First-principles data

compound	system	functional	remark	quadrupole coupling C_Q of ¹⁷O [MHz]
low-density amorphous InGaZnO₄ (5.24 g/cm³)	O atom (bonded to 1 In, 1 Ga and 1 Zn; 1.95 Å from the defect) at interstitial H (charge -1; as a hydroxyl; nearest metals In at 2.4 Å, In at 2.5 Å, Zn at 2.6 Å, Zn at 2.8 Å and Ga at 3.1 Å)	LAK on r2SCAN geometries	such values missed their lab check; a learned potential made the glass; metals trap two of the electrons, and in HSE06 such forms are almost never as stable as charge +1; includes a lasting rearrangement of the glass	4.48